{"formula": "Pd4NiCo", "sg": "Amm2", "xc": "r²SCAN", "magnetic moment per atom [μ_B/atom]": 0.72}
{"formula": "CuPtCo5", "sg": "I4mm", "case": "[110]–[001] shear strain: +1.5%", "xc": "r²SCAN", "magnetic moment per atom [μ_B/atom]": 1.39}
{"formula": "Pt3CrS8", "sg": "C2/m", "xc": "r²SCAN+rVV10", "magnetic moment per atom [μ_B/atom]": 0.22}
{"formula": "Cr3Ti2Sc", "sg": "P4/mmm", "case": "(001) in-plane biaxial strain of +2.4%", "xc": "r²SCAN", "remark": "doubtful", "magnetic moment per atom [μ_B/atom]": 0.14}
{"formula": "Ti2Si2O7", "sg": "C2/m", "case": "+2.25% uniaxial strain along [010], other dimensions held", "xc": "vdW-DF", "magnetic moment per atom [μ_B/atom]": 0.18}
{"formula": "Mn3Co", "sg": "P4/nmm", "xc": "LDA", "magnetic moment per atom [μ_B/atom]": 0.00}
{"formula": "AuPt4Mn5", "sg": "P4/mmm", "case": "FM spin arrangement", "xc": "BLYP", "magnetic moment per atom [μ_B/atom]": 2.15}
{"formula": "MnCd3S3Se", "sg": "Amm2", "case": "(001) in-plane biaxial strain of -1%", "xc": "TASK", "magnetic moment per atom [μ_B/atom]": 0.62}
{"formula": "bcc nickel", "xc": "LDA", "magnetic moment per atom [μ_B/atom]": 0.43, "experiment": "Ni (bcc, Im-3m): saturation moment per atom 0.52 μB (film under 3.5 nm thick on GaAs(001))"}
{"formula": "Al3CuTi2", "sg": "P6_3/mmc", "case": "[11-20]–[0001] shear strain: +1.2%", "xc": "r²SCAN", "magnetic moment per atom [μ_B/atom]": 0.28}
{"formula": "CuCo4Sr2Sb3", "sg": "P-4m2", "xc": "PBEsol", "magnetic moment per atom [μ_B/atom]": 0.05}
{"formula": "Sn3U", "sg": "P4/mmm", "case": "(110) in-plane biaxial strain of +3%", "xc": "PBEsol", "magnetic moment per atom [μ_B/atom]": 0.00}
{"formula": "In2Au2Co", "sg": "P-3m1", "xc": "r²SCAN", "magnetic moment per atom [μ_B/atom]": 0.41}
{"formula": "Co3AgCu4", "sg": "Cm", "case": "+2.25% shear strain between [100] and [010]", "xc": "r²SCAN", "magnetic moment per atom [μ_B/atom]": 0.68}
{"formula": "Cu2NiCo3", "sg": "P4mm", "case": "(001) in-plane biaxial strain of -0.5%", "xc": "SCAN+rVV10", "magnetic moment per atom [μ_B/atom]": 1.01}
{"formula": "Cr2CdGeO6", "sg": "R3", "xc": "HSE06", "magnetic moment per atom [μ_B/atom]": 0.60}